Within DFT-r2SCAN, B6O10Sr (P21) is found to have a net magnetic moment of 0.00 μB/atom.
ZnBeS2 (I-42d) was studied in HSE06+D3, where its net magnetic moment equals 0.00 μB/atom.
B3CdZr2 (P-3m1) was studied in DFT-r2SCAN, where its bulk modulus equals 152 GPa.
Within DFT-r2SCAN, F6KSb (Ia-3) is found to have a net magnetic moment of 0.00 μB/atom.